Computed values

Task: estimate the r2SCAN result for CuGe2As3 [Imm2].
Answer: PDOS(E_F) of copper 3d orbitals per eV per atom of Cu 0.065, PDOS(E_F) of germanium 4s orbitals per eV per atom of Ge 0.024, PDOS(E_F) of germanium 4p orbitals per eV per atom of Ge 0.025, PDOS(E_F) of arsenic 4s orbitals per eV per atom of As 0.011 and PDOS(E_F) of arsenic 4p orbitals per eV per atom of As 0.094

Q: What does r2SCAN give for CoIr3 [P4/mmm]?
A: The PDOS(E_F) of cobalt 3d orbitals per eV per atom of Co is 1.08 and the PDOS(E_F) of iridium 5d orbitals per eV per atom of Ir is 0.70.

Task: estimate the r2SCAN result for Sc5InGa6 [Immm].
Answer: PDOS(E_F) of scandium 3d orbitals per eV per atom of Sc 0.60, PDOS(E_F) of indium 5s orbitals per eV per atom of In 0.12, PDOS(E_F) of indium 5p orbitals per eV per atom of In 0.14, PDOS(E_F) of gallium 4s orbitals per eV per atom of Ga 0.035 and PDOS(E_F) of gallium 4p orbitals per eV per atom of Ga 0.23

Task: estimate the r2SCAN result for Pr4Ni7In8 [Cmmm].
Answer: PDOS(E_F) of praseodymium 5d orbitals per eV per atom of Pr 0.57, PDOS(E_F) of nickel 3d orbitals per eV per atom of Ni 0.53, PDOS(E_F) of indium 5s orbitals per eV per atom of In 0.038 and PDOS(E_F) of indium 5p orbitals per eV per atom of In 0.33

Task: estimate the r2SCAN result for Sc3OsC3 [Cmcm].
Answer: PDOS(E_F) of scandium 3d orbitals per eV per atom of Sc 0.64, PDOS(E_F) of osmium 5d orbitals per eV per atom of Os 0.72 and PDOS(E_F) of carbon 2p orbitals per eV per atom of C 0.23

Task: estimate the r2SCAN result for Sc4RhCu2Ag [R-3m].
Answer: PDOS(E_F) of scandium 3d orbitals per eV per atom of Sc 0.82, PDOS(E_F) of rhodium 4d orbitals per eV per atom of Rh 0.27, PDOS(E_F) of copper 3d orbitals per eV per atom of Cu 0.14 and PDOS(E_F) of silver 4d orbitals per eV per atom of Ag 0.073

Task: estimate the r2SCAN result for HfTiPd [I4mm].
Answer: PDOS(E_F) of hafnium 5d orbitals per eV per atom of Hf 0.52, PDOS(E_F) of titanium 3d orbitals per eV per atom of Ti 0.72 and PDOS(E_F) of palladium 4d orbitals per eV per atom of Pd 0.20

Task: estimate the r2SCAN result for CaYAuSe3 [P21/m].
Answer: PDOS(E_F) of calcium 3d orbitals per eV per atom of Ca 0.003, PDOS(E_F) of yttrium 4d orbitals per eV per atom of Y 0.002, PDOS(E_F) of gold 5d orbitals per eV per atom of Au 0.012 and PDOS(E_F) of selenium 4p orbitals per eV per atom of Se 0.011